Computed values

Compound	Space group	Functional	Remark	Energy of mixing from Ag2SnSSe2 and Ag2SnSTe2 in the Cmc21 structure [meV/atom]
Ag2SnSTeSe	Cc	HSE06 hybrid DFT	doubtful: it includes the strain energy of another functional's geometry	1.956